Computed values

ordered Ga0.125Al0.875N (Cm), Al-site Ca (Ca(Al)), ordered-alloy cell, site 2a, N coordination number 4, mean interatomic distance to these N atoms 1.90 Å by DFT (r2SCAN) -> Bader charge of the Ca atom (defect charge -1) 1.41 e